r²SCAN+rVV10 run on MFM capacitor at V = 0 (film: Pca21 Hf0.5Zr0.5O2 (111), both electrodes: Ru (0001)), 6 cation planes thick, ordered alloy, hcp Ru strained to fit the film, abrupt single-domain model, polarization counted from cubic fluorite, with Y in place of all the outermost cations and 1/2 O removed for each outermost cation at its top interface, polarized toward the top interface, planes counted from the interface that the polarization points away from (remark: not checked against measurements) finished: polar cation–anion off-centring along the film normal in cation layer 1 = 0.16 Å, polar cation–anion off-centring along the film normal in cation layer 2 = 0.18 Å, polar cation–anion off-centring along the film normal in cation layer 3 = 0.18 Å, polar cation–anion off-centring along the film normal in cation layer 4 = 0.17 Å, polar cation–anion off-centring along the film normal in cation layer 5 = 0.19 Å